Computed values

Ca$_{2}$TiSn$_{2}$O$_{8}$ (space group C2/m) was studied in r2SCAN, where its number of 3d electrons per titanium atom in filled states equals 1.9, its barycentre of the filled part of the Ti 3d band referenced to the valence band edge E$_{v}$ equals -2.87 eV, its number of 5s electrons per tin atom in filled states equals 0.7, its barycentre of the filled part of the Sn 5s band referenced to the valence band edge E$_{v}$ equals -5.79 eV, its number of 5p electrons per tin atom in filled states equals 0.9 and its barycentre of the filled part of the Sn 5p band referenced to the valence band edge E$_{v}$ equals -3.33 eV.
Within r2SCAN, Ti2CrMnIr2Al2 (space group P-4m2) is found to have an absolute local spin moment on Cr including SOC of 3.11 μB.
Mg$_{2}$Pd$_{2}$Al$_{3}$ (space group C2/m) was studied in r2SCAN, where its ε$_{2}$^inter(3 eV) equals 11 and its ε$_{2}$^inter(5 eV) equals 4.9.
ordered SrGa$_{1.5}$Al$_{2.5}$ (space group P$\bar{4}$m2) was studied in r2SCAN, where its ω$_{p}$ equals 4.17 eV, its v$_{F}$,rms equals 7.97 ×10⁵ m/s, its ρ$_{0}$ × λ equals 24.5 ×10⁻¹⁶ Ω m², its plasma frequency along the direction where it is lowest equals 2.06 eV, its plasma frequency along the direction where it is highest equals 4.89 eV and its resistivity scaling figure of merit ρλ for the best axis equals 18.3 ×10⁻¹⁶ Ω m².
Y$_{2}$Rh$_{3}$Ir$_{2}$B$_{4}$ (space group Fmmm) was studied in r2SCAN, where its E$_{form}$ equals -0.83 eV/atom.
Within r2SCAN, Y$_{12}$Cr$_{5}$C$_{15}$ (space group P$\bar{6}$2m) is found to have an Y 4d PDOS at E$_{F}$ (states/eV/Y atom) of 0.27, a Cr 3d PDOS at E$_{F}$ (states/eV/Cr atom) of 0.19 and a C 2p PDOS at E$_{F}$ (states/eV/C atom) of 0.12.
Within r2SCAN, NaPtPb$_{2}$ (space group Cmcm) is found to have a real permittivity ε′ at 633 nm of -5.0 and a dielectric loss factor ε″ at 633 nm wavelength of 15.
Sc4MgC2Sb (space group P-6m2) was studied in r2SCAN, where its average net Bader charge per Sc atom equals 1.57 e, its average net Bader charge per Mg atom equals -0.69 e, its average net Bader charge per C atom equals -2.29 e and its average net Bader charge per Sb atom equals -1.01 e.
Ba$_{3}$InBi (space group C2/m) was studied in r²SCAN+rVV10, where its C$_{abs}$/V of a small sphere in water (400–700 nm) equals 18 μm²/μm³ and its C$_{abs}$/V of a small sphere in water (700–1350 nm) equals 6.1 μm²/μm³.
Within r2SCAN, TiPd$_{6}$Sb (space group P4/mmm) is found to have a worst-axis resistivity scaling figure of merit ρ$_{0}$ × λ of 29.3 ×10⁻¹⁶ Ω m².
Li$_{4}$V$_{5}$O$_{10}$ (space group P1) was studied in r²SCAN+U, where its avg. Bader vol. (Li) equals 2.9 Å³, its avg. Bader vol. (V) equals 7.6 Å³ and its avg. Bader vol. (O) equals 12.9 Å³.
Sr$_{3}$Ni$_{2}$Cu$_{2}$Sb$_{4}$ (space group P$\bar{3}$m1) was studied in r²SCAN+rVV10, where its average volume per atom equals 24.6 Å3/atom.
Ca$_{4}$YAg$_{5}$ (space group P4/mmm) was studied in r2SCAN (remark: metallic, and in good metals electrons carry most of the heat), where its B/G equals 2.48, its v$_{l}$ equals 3.59 km s⁻¹, its shear-wave speed c$_{s}$ equals 1.84 km s⁻¹, its average speed of sound equals 2.06 km s⁻¹, its Debye temperature θ$_{D}$ equals 210 K and its κ$_{L}$,min equals 0.48 W/m-K.
Within r2SCAN, Ag3MoI2Cl6 (space group C2/m) is found to have a Curie temperature of 186 K, a molecular-field ordering temperature of 242 K, a Curie–Weiss temperature of 242 K and a spin-wave bandwidth of 221 meV.
ScRuRhSi$_{2}$ (space group I$\bar{4}$m2) was studied in HSE06, where its calculated VBM–CBM gap equals 0.00 eV.
Within r²SCAN+U+rVV10, Co$_{2}$PuI$_{8}$ (space group P$\bar{1}$) is found to have an avg. Bader vol. (Co) of 15.2 Å³, an avg. Bader vol. (Pu) of 21.4 Å³ and an avg. Bader vol. (I) of 47.1 Å³.
Cm$_{2}$WN$_{4}$ (space group Fddd) was studied in r²SCAN shifted to the HSE06 gap, where its n$_{a}$(589 nm) equals 2.91, its refractive index n along [010] at λ = 589 nm equals 2.93 and its refractive index for 589 nm light polarised parallel to the c-axis equals 2.86.
Within r2SCAN, NiPtP (space group P2$_{1}$/m) is found to have a worst-axis resistivity scaling figure of merit ρ$_{0}$ × λ of 14.1 ×10⁻¹⁶ Ω m².
Within r2SCAN, MgRu$_{2}$Ge (space group Cmcm) is found to have an ω$_{p}$ of 4.69 eV, a v$_{F}$,rms of 5.07 ×10⁵ m/s, a ρ$_{0}$ × λ of 12.3 ×10⁻¹⁶ Ω m², a plasma frequency along the direction where it is lowest of 2.77 eV, a plasma frequency along the direction where it is highest of 6.09 eV and a resistivity scaling figure of merit ρλ for the best axis of 7.35 ×10⁻¹⁶ Ω m².
Au$_{3}$Al (space group C2/m) was studied in r2SCAN, where its E$_{form}$ equals -0.22 eV/atom.
Within r2SCAN, Ba$_{6}$Ca$_{7}$ (space group R$\bar{3}$m) is found to have a N(E$_{F}$) of 0.70 per eV per atom.
Within r²SCAN+rVV10, C$_{15}$H$_{20}$ClNO$_{3}$ (space group P$\bar{1}$) is found to have an effective mass of holes at 2° to the b-axis of 10 m₀.
Within r²SCAN+rVV10, Rb$_{4}$Au$_{6}$S$_{5}$ (space group P$\bar{6}$2c) is found to have an E$_{form}$ of -0.71 eV/atom.
Within r2SCAN, Nb$_{2}$NiIr (space group P4/mmm) is found to have an elastic stiffness constant C$_{11}$ of 284 GPa, an elastic stiffness constant C$_{12}$ of 230 GPa, an elastic stiffness constant C$_{13}$ of 181 GPa, an elastic stiffness constant C$_{33}$ of 399 GPa, an elastic stiffness constant C$_{44}$ of 123 GPa and an elastic stiffness constant C$_{66}$ of 111 GPa.